Simulation summary

underdense amorphous InGaZnO4 of density 5.24 g/cm³, Zn atom (bonded to 4 O; 3.88 Å from the defect) at interstitial H (charge -1; as a hydroxyl; nearest metals Zn at 2.4 Å, In at 2.6 Å, In at 3.0 Å, Ga at 3.2 Å and Ga at 3.2 Å); DFT-r2SCAN (remark: not checked against measurements; a learned potential made the glass; metals trap two of the electrons, and in HSE06 such forms are almost never as stable as charge +1; includes a lasting rearrangement of the glass; without the cell's charged background, about 0.2 eV higher per unit of positive charge; with the core hole its sign may differ); Zn 1s binding energy shift in the initial-state approximation, relative to the Zn mean in the pristine film: 0.16 eV; initial-state contribution to the Zn 1s binding energy shift, referenced to the same atom with no defect present: 0.26 eV